r2SCAN+rVV10 predicts that the reaction CH3* + H* → CH4(g) (recombinative desorption) at two neighbouring top atoms (Ge-CH3 and Sn-H) on H-terminated Ge(111) except at the reaction site (surface supercell of 1.25 nm²) has a transition-state interatomic distance of the C–H bond made in the reaction of 1.47 Å, a TS bond length of the Ge–C bond that is cleaved of 2.20 Å, a TS bond length of the Sn–H bond that is cleaved of 2.05 Å and a lower bound on the magnitude of the imaginary frequency at the transition state of 1267 cm-1.